Calculated properties

Ge₂Si (Cm), neutral vacant Ge site (Va_Ge) (site 4 of 8), 72-atom simulation cell, Ge-rich chemical potentials by r²SCAN+rVV10 (remark: doubtful) => defect formation enthalpy ΔHf 2.91 eV
Y4Au3Zn (Pmm2), neutral Zn interstitial, 32-atom cell, from the pure elements by SOGGA (remark: doubtful: it includes the strain energy of another functional's geometry) => defect formation enthalpy ΔHf 0.40 eV
Zr₄Ru₇Ge₆ (Im3̄m), neutral vacant Zr site (Va_Zr), relative to the pure elements, supercell of 34 atoms by PBEsol => defect formation enthalpy ΔHf 4.48 eV
Ta₃NbC (P1̄), neutral vacant Ta site (Va_Ta) (site 1 of 3), relative to the pure elements, supercell of 30 atoms by PBEsol => defect formation enthalpy ΔHf 3.58 eV